crystal  symmetry  case  method  remark  result  experimental value
IrRu2Fe6Ni3  Cmmm  -  GGA-PBE  doubtful: the average over energy may be far from the value at the Fermi level itself, and can even change the other way  average DOS within approximately ±0.4 eV of the Fermi level 1.308 states/eV per atom; spin polarisation of the electronic states near the Fermi level -7.24 %  -
GeSi2  Cm  neutral silicon vacancy (site 3 of 8), supercell of 24 atoms  GFN1-xTB (tight binding)  -  calculated occupied-unoccupied gap 0.000 eV  -
HfZrV2S8  -  sheet  PET-OMat-S (machine-learned potential)  -  mixing energy relative to isostructural HfVS4 and ZrVS4 sheets 0.340 meV/atom  -
Zr2O2STe  P2_1  (100) facet, 17.4-Å-thick slab  GGA-PBE  -  electron affinity (EA) 4.17 eV  -
Al4P3As  Cm  -  GGA-PBEsol  -  unit cell dimension a 12.96 Å; b-axis lattice constant 3.911 Å; lattice parameter c 6.767 Å  -
AuCuIn4  I422  (100) surface, 13.6 Å film  GGA-PBEsol  doubtful  average DOS within approximately ±0.2 eV of the Fermi level 0.469 states/eV per atom  -
silver plumbite  C2/c  substitutional nitrogen on the oxygen site, N doping level: 12.5%  GGA-PBE  doubtful: the moment doesn't fit the electron count, so bands are partly filled on this k-mesh  calculated largest eigenvalue gap in the neighborhood of the Fermi level 1.006 eV; calculated occupied-unoccupied gap 0.000 eV  -
thallium thiogallate  P3m1  isolated sheet, 2-layer  PBEsol+D3  doubtful  electron affinity (EA) 5.99 eV  -
PtNiSi  P3m1  (11-20) surface, 7.8 Å film  GGA-PBE  -  WF 4.95 eV  -
InGa2Al3N6  Cm  substitutional carbon on the nitrogen site (next to 1 Al, 1 Ga and 2 In), site fraction 1/18  r²SCAN  doubtful: two programs disagree under PBEsol  calculated largest eigenvalue gap in the neighborhood of the Fermi level 1.164 eV; calculated occupied-unoccupied gap 0.875 eV  -
luzonite-type AlGa3As4  -  -  HSE  -  calculated band gap 1.38 eV  Ga0.75Al0.25As (alloy, F-43m): band gap 1.81 eV (film, 300 K, direct, reflectivity)
CdZnO2  P-4m2  Mg substituting for Zn, 1 in 8  PBE+D3(BJ)  doubtful: it includes the strain energy of another functional's geometry  substitution energy -2.28 eV  -
Sn2PtS4Se2  P-3m1  neutral sulfur vacancy (next to 3 Pt), 36-atom cell, chemical potentials of the pure elements  PET-MAD-S 1.6 (machine-learned potential)  doubtful: it includes the strain energy of another functional's geometry  ΔEf 2.54 eV  -
Ti2AgZn  P4/mmm  (110) facet, 6.0-Å-thick slab  GGA-PBE  -  average DOS within approximately ±0.2 eV of the Fermi level 1.272 states/eV per atom; spin polarisation of the electronic states near the Fermi level -9.44 %; highest spin moment of any atom 0.308 μB  -
SnGe2Si3N8  Pm  -  GGA-PBEsol  doubtful  ΔHf -0.54 eV atom⁻¹  -
CaMgO4  P2_1/c  (001) facet, 10.3-Å-thick slab  GGA-PBEsol  -  ionization energy 4.58 eV  -